DFT results

Compound, System, Method, Remark, Result
α-cristobalite SiO2(101) with 4.9 single silanols per nm², "band of the O-H stretch of OH bonded to Hf (the 3rd highest in wavenumber of 3 such; one mode per cell) at the reacting site before the step Hf-O-H* + Ti(OMe)4 → Hf-O-Ti(OMe)3* + MeOH (earlier: HfCl4 binds at O-H and loses Cl as HCl, then H2O replaces the grafted group's Cl with OH, releasing HCl (three times)), 1.6 nm² cell", GGA-PBEsol, "not checked against measurements; rough, from few k-points", "infrared intensity (per cell, summed over both in-plane directions) 53 km/mol"
otherwise H-terminated Si(001)-2×1, "band of the antisymmetric deformation of GeH3 bonded to Sn (mixed with the antisymmetric deformation of GeH3 bonded to Si; 2 modes per cell) at the reacting site after the step Ge2H6(g) → GeH3* + GeH3* (at the two atoms of one dimer (bare Si and bare Sn)), computational cell 2.4 nm² in area", GGA-PBEsol, "not checked against measurements; the product may have lower forms; rough, from few k-points", "infrared intensity (per cell, summed over both in-plane directions) 130 km/mol"
amorphous InGaZnO4 with a surface OH density of 6.9 nm⁻², "band of the rock of CH3 bonded to Sn (the lower in wavenumber of 2 such; 2 modes per cell) at the reacting site after the step O-SnMe3* + H2O → O-SnMe2(OH)* + CH4 (earlier: SnMe4 binds at O-H and loses Me as CH4), computational cell 1.2 nm² in area", GGA-PBEsol, "not checked against measurements; one small patch, and a learned potential made the glass; another conformer than in r2SCAN+rVV10; the product may have lower forms; rough, from few k-points", "infrared intensity (per cell, summed over both in-plane directions) 67 km/mol"
"β-Si3N4(0001) (NH2: 6.0 nm⁻², NH: 6.0 nm⁻²)", "band of the twist of NH2 bonded to Hf and N (mixed with the rock of NH2 bonded to Hf and N; bend of NH bonded to Hf and N; one mode per cell) at the reacting site after the step N-HfCl3* + N2H4 → N-HfCl2(NHNH2)* + HCl (earlier: HfCl4 binds at N-H and loses Cl as HCl), computational cell 1.5 nm² in area", r2SCAN+rVV10, not checked against measurements; the product may have lower forms, "infrared intensity (per cell, field normal to the surface) 1.9 km/mol"
hydroxylated m-HfO2(-111) with 2.3 terminal and 2.3 bridging OH groups per nm², "band of the symmetric C-H stretch of CH3 bonded to C (2 modes per cell) at the reacting site after the step O-H* + GaEt3 → O-GaEt2* + C2H6, computational cell 1.3 nm² in area", rev-vdW-DF2, not checked against measurements; the product may have lower forms, "infrared intensity (per cell, field normal to the surface) 24 km/mol"
"Ru(0001), with a quarter layer of O in hcp hollows (2×2)", "band of the C-H stretch of CH3 bonded to N (the higher in wavenumber of 2 such; one mode per cell) at the reacting site after the step SiMe3(NMe2) → SiMe3* + NMe2*, 1.0 nm² cell", GGA-PBEsol, not checked against measurements; the product may have lower forms, "infrared intensity (per cell, field normal to the surface) 12 km/mol"
Au(111) (clean), "band of the antisymmetric deformation of CH3 bonded to N (4 modes per cell) at the reacting site after the step SiMe3(NMe2) → SiMe3* + NMe2*, computational cell 1.2 nm² in area", rev-vdW-DF2, not checked against measurements; the real surface's full reconstruction is left out; the product may have lower forms, "infrared intensity (per cell, field normal to the surface) 2.4 km/mol"
Mo(110) (clean), "band of the C-H stretch of CH bonded to two C and two Mo (the lower in wavenumber of 2 such; one mode per cell) at the reacting site after the step aniline → NHPh* + H* (aniline dissociates at a bond to H), computational cell 1.1 nm² in area", r2SCAN+rVV10, not checked against measurements; the product may have lower forms, "infrared intensity (per cell, field normal to the surface) 0.0 km/mol"
Ir(111) (clean), "band of the twist of CH2 bonded to C and Ir (mixed with the bend of CH bonded to two C, Ir and Pt; one mode per cell) at the reacting site after the step Pt(MeCp)Me3 → C9H15Pt* + H* (Pt(MeCp)Me3 dissociates at a C-H bond of the ring's methyl), computational cell 1.0 nm² in area", GGA-PBEsol, not checked against measurements; the product may have lower forms, "infrared intensity (per cell, field normal to the surface) 0.0 km/mol"
"AlN(10-10), with one OH on each top Al and one H on each top N", "band of the bend of OH bonded to Al (mixed with the Al-O stretch of OH bonded to Al; 4 modes per cell) at the reacting site before the step O-H* + HfCl4 → O-HfCl3* + HCl, 0.9 nm² cell", GGA-PBEsol, "not checked against measurements; rough, from few k-points", "infrared intensity (per cell, summed over both in-plane directions) 480 km/mol"
Ge(100)-(2×1):H with one H bonded to each Ge of every dimer, "band of the skeletal bend at N bonded to two C and Hf (mixed with the torsion of CH3 bonded to C; skeletal bend at Hf bonded to Ge and three N; the lower in wavenumber of 2 such; one mode per cell) at the reacting site after the step Ge-H* + Hf(NEtMe)4 → Ge-Hf(NEtMe)3* + HNEtMe, computational cell 1.3 nm² in area", rev-vdW-DF2, not checked against measurements; the product may have lower forms, "infrared intensity (per cell, field normal to the surface) 0.5 km/mol"
Rh(111) (clean), "band of the skeletal bend at N bonded to two C and two Rh (mixed with the symmetric Rh-N stretch of N bonded to two C and two Rh; rock of CH3 bonded to N; the higher in wavenumber of 2 such; one mode per cell) at the reacting site before the step NMe2* + H* → HNMe2 (earlier: HNMe2 dissociates at a bond to H), computational cell 1.0 nm² in area", GGA-PBEsol, not checked against measurements, "infrared intensity (per cell, field normal to the surface) 0.1 km/mol"